Sc3Si5 in P31m, Ga substituting for Si (6-fold site), 1 in 15 by HSE06 -> DOS within ~0.4 eV of EF 0.278 states/eV per atom